Crystal	Case	Method	Remark	Result
m-ZrO<sub>2</sub>(-111) hydroxylated with 4.5 bridging OH nm⁻²	reaction O-H* + HfCl4 → O-HfCl3* + HCl at a full inhibitor layer of (dimethylamino)trimethylsilane (bound by SiMe3(NMe2) + H* → SiC3H9* + C2H7N; 3.0 per nm²), 1.33 nm² supercell, gas pressure 10 Pa	transition-state theory on optB88-vdW//r2SCAN+rVV10	not checked against measurements; a higher saddle may lie on the way; from a constrained structure, not a true saddle; the separated products may be too high; the true top may be higher; with estimated vibrations	log10 of the net rate per site in s⁻¹ at 150 °C, ignoring competing reactions -19.6; log10 of the net rate per site in s⁻¹ at 250 °C, ignoring competing reactions -15.4; log10 of the net rate per site in s⁻¹ at 350 °C, ignoring competing reactions -12.5
bare ruthenium(0001)	reaction [C2H3O2]* + Hf(NO3)4 → NO3* + [C2H3O2]Hf(NO3)3* at a full inhibitor layer of acetic acid (bound by AcOH → C2H3O2* + ½ H2; 7.6 per nm²), 1.57 nm² supercell, gas pressure 10 Pa	transition-state theory on rev-vdW-DF2//r2SCAN+rVV10	not checked against measurements; a product has no bond to the surface, and might desorb; an inhibitor lifts off the surface, over an unknown barrier; an unconfirmed saddle; the adsorbed precursor is ionized, so this holds only at about one per cell; the product can fall back, so it assumes a further step that takes 1 s; with estimated vibrations	log10 of the net rate per site in s⁻¹ at 150 °C, ignoring competing reactions -1.6; log10 of the net rate per site in s⁻¹ at 250 °C, ignoring competing reactions -4.0; log10 of the net rate per site in s⁻¹ at 350 °C, ignoring competing reactions -5.7
amorphous HfO<sub>2</sub> with 6.7 OH/nm²	reaction O-H* + HfCp(NMe2)3 → O-Hf(C5H5)(NMe2)2* + HNMe2 (HfCp(NMe2)3 = (cyclopentadienyl)tris(dimethylamido)hafnium) at a full inhibitor layer of methanethiol (bound by MeSH + OH* → CH3S* + H2O; 3.3 per nm²), 1.19 nm² supercell, gas pressure 10 Pa	transition-state theory on optB88-vdW//r2SCAN+rVV10	not checked against measurements; a spectator ligand has slipped on or left its metal; one patch of a glass that a learned potential made; the top may be a constrained point on the way into the layer; with estimated vibrations	log10 of the net rate per site in s⁻¹ at 150 °C, ignoring competing reactions -13.5; log10 of the net rate per site in s⁻¹ at 250 °C, ignoring competing reactions -12.3; log10 of the net rate per site in s⁻¹ at 350 °C, ignoring competing reactions -11.5
amorphous Al<sub>2</sub>O<sub>3</sub> with 7.2 OH/nm²	reaction O-H* + MoO2Cl2 → O-MoO2Cl* + HCl at a full inhibitor layer of 1,2,4-triazole (bound by triazole + OH* → C2H2N3* + H2O; 2.7 per nm²), less one molecule per cell,, 1.11 nm² supercell, gas pressure 10 Pa	transition-state theory on ωB97M-V//r2SCAN+rVV10	not checked against measurements; one patch of a glass that a learned potential made; the slab has a lower form; with estimated vibrations	log10 of the net rate per site in s⁻¹ at 250 °C, ignoring competing reactions 4.2; log10 of the net rate per site in s⁻¹ at 400 °C, ignoring competing reactions 4.1; log10 of the net rate per site in s⁻¹ at 550 °C, ignoring competing reactions 3.9
methylated amorphous SiO2 (a model of SiOCH), with 2.8 Si-CH3 and 1.4 OH per nm²	reaction O-H* + Ru(C6H6)(chd) → O-Ru(C6H6)(chd·H)* (Ru(C6H6)(chd) = (benzene)(1,3-cyclohexadiene)ruthenium) at a full inhibitor layer of bis(dimethylamino)dimethylsilane (bound by SiMe2(NMe2)2 + H* → SiC4H12N* + C2H7N; 0.7 per nm²), 1.45 nm² cell, gas at 10 Pa	transition-state theory on HSE06-D3(BJ)//r2SCAN+rVV10	not checked against measurements; a spectator ligand has slipped on or left its metal; one patch of a glass that a learned potential made; the slab may have a lower form; with estimated vibrations	log10 of the net rate per site in s⁻¹ at 150 °C, ignoring competing reactions -21.2; log10 of the net rate per site in s⁻¹ at 250 °C, ignoring competing reactions -17.6; log10 of the net rate per site in s⁻¹ at 350 °C, ignoring competing reactions -15.8
bare W(110)	reaction C5H7O2* + NH3 → Hacac + NH2* at a full inhibitor layer of acetylacetone (enol) (bound by Hacac → C5H7O2* + ½ H2; 2.7 per nm²), 1.48 nm² cell, gas at 10 Pa	transition-state theory on optB88-vdW//r2SCAN+rVV10	r2SCAN+rVV10 missed its lab check on layers' densities and losses; the loss may only thin the layer	log10 of the net rate per site in s⁻¹ at 150 °C, ignoring competing reactions -12.6; log10 of the net rate per site in s⁻¹ at 250 °C, ignoring competing reactions -8.7; log10 of the net rate per site in s⁻¹ at 350 °C, ignoring competing reactions -6.0; log10 of the net rate per site in s⁻¹ at 450 °C, ignoring competing reactions -4.2
bare TiN(100)	reaction APTES → C9H22NO3Si* + H* (by N-H scission, with the H going to the surface's N; APTES = (3-aminopropyl)triethoxysilane), 1.16 nm² cell, gas at 10 Pa	transition-state theory on r2SCAN+rVV10	this method missed its lab check on sticking probabilities; crowded by its periodic images; the product can fall back, so it assumes a further step that takes 1 s; the product is barely a minimum; with estimated vibrations	log10 of the net rate per site in s⁻¹ at 150 °C, ignoring competing reactions -14.8; log10 of the net rate per site in s⁻¹ at 250 °C, ignoring competing reactions -11.5; log10 of the net rate per site in s⁻¹ at 350 °C, ignoring competing reactions -9.3; log10 of the net rate per site in s⁻¹ at 450 °C, ignoring competing reactions -7.6
bare copper(111)	reaction [C4H10N]* + Ru(EtCp)2 → EtCp* + [C4H10N]Ru(EtCp) (Ru(EtCp)2 = bis(ethylcyclopentadienyl)ruthenium) at a full inhibitor layer of butylamine (bound by BuNH2 → C4H10N* + ½ H2; 6.1 per nm²), less one molecule per cell,, 1.48 nm² supercell, gas pressure 10 Pa	transition-state theory on optB88-vdW//r2SCAN+rVV10	not checked against measurements; a higher saddle may lie on the way; an inhibitor lifts off the surface, over an unknown barrier; from a constrained structure, not a true saddle; includes a rearrangement of the surface; the reference layer relaxed to a lower form; the top may be a constrained point on the way into the layer; with estimated vibrations	log10 of the net rate per site in s⁻¹ at 150 °C, ignoring competing reactions -28.6; log10 of the net rate per site in s⁻¹ at 250 °C, ignoring competing reactions -22.4; log10 of the net rate per site in s⁻¹ at 350 °C, ignoring competing reactions -18.2